Simulation summary

r2SCAN+rVV10 gives ordered Ga$_{0.5}$Al$_{0.5}$Sb (R3m, rhombohedral) an rms atomic displacement of gallium per Cartesian direction at 0 K of 0.045 angstrom, an rms atomic displacement of aluminum per Cartesian direction at 0 K of 0.054 angstrom and an rms atomic displacement of antimony per Cartesian direction at 0 K of 0.039 angstrom.
r2SCAN+SOC predicts that spinel Y$_{2}$ZnS$_{4}$ (remark: The undoped crystal's own electrons and holes change the coefficient by 10 μV/K or more up to 10¹⁸ per cm³ at 900 K, and the second set's often at heavier doping and lower temperature too. Those values hang on the gap, and on giving electrons and holes the same relaxation time. r2SCAN usually makes a gap too narrow. HSE06 gives these bands a gap of 1.61 eV) has an undoped Seebeck coefficient at 600 K in the density-of-states scattering model of -889 uV/K and an undoped Seebeck coefficient at 900 K in the density-of-states scattering model of -598 uV/K.
r²SCAN predicts that Ca$_{4}$Al$_{6}$CrO$_{16}$ (I$\bar{4}$, tetragonal) has a refractive index for light polarized perpendicular to the c axis of 1.629 and a refractive index n$_{c}$ (E ∥ c) of 1.632.
r2SCAN+SOC gives ScAuSi (P-6m2) (remark: The undoped crystal's own electrons and holes change the coefficient by 10 μV/K or more up to 10²⁰ per cm³ at 300 K, up to 10²⁰ at 600 K and up to 10²⁰ at 900 K, and the second set's often at heavier doping and lower temperature too. Those values, of which some even have their sign reversed, hang on the overlap, and on giving electrons and holes the same relaxation time. r2SCAN can close a real gap. HSE06 gives these bands no gap) an intrinsic carrier conc. (T = 300 K) of 3.1e+20 cm^-3, an intrinsic carrier conc. (T = 600 K) of 3.7e+20 cm^-3 and an intrinsic carrier conc. (T = 900 K) of 4.7e+20 cm^-3.